DFT results

r2SCAN predicts that La2Ag2Ga3 in C2/m has a volume per atom of 22.3 Å3/atom. r2SCAN gives Y3HgCd3Ga2 in P-62m a volume per atom of 22.7 Å3/atom. r2SCAN predicts that ZrReSi in P-62m has a volume per atom of 16.0 Å3/atom. r2SCAN predicts that Sr2GaIrO6 in P21/c has a volume per atom of 11.9 Å3/atom.